Computed values

compound & space group & theory & result \\
\hline
CsSb2 & C2/m & r²SCAN+rVV10 shifted to the HSE06 gap & n (λ = 589 nm, E at 26° to a) 3.22; refractive index at 589 nm for light polarized along b 3.02; refractive index (589 nm, 51° from c) 3.31 \\
NaRu2(P2O7)2 & P-1 & DFT (r2SCAN) & number of electrons in occupied 4d states per Ru atom 6.0; occupied Ru 4d band centre relative to EF -3.23 eV; number of electrons in occupied 3p states per P atom 1.0; occupied P 3p band centre relative to EF -7.37 eV; number of electrons in occupied 2p states per O atom 4.8; occupied O 2p band centre relative to EF -5.19 eV \\
CaPtF6 & P-31c & DFT (r2SCAN) & average QTAIM atomic volume of Ca 12.1 Å^3; average QTAIM atomic volume of Pt 12.1 Å^3; average QTAIM atomic volume of F 15.2 Å^3 \\
Ba3HfTi2O9 & P-3m1 & DFT (r2SCAN) & principal component of the electric field gradient at the hafnium site -1.57 ×10²¹ V/m²; EFG asymmetry parameter η at the Hf site 0.00; abs(CQ) for Hf 128 MHz; position of the highest-frequency peak in the hafnium NQR spectrum 27.4 MHz; principal component of the electric field gradient at the titanium site 0.086 ×10²¹ V/m²; EFG asymmetry parameter η at the Ti site 0.00 \\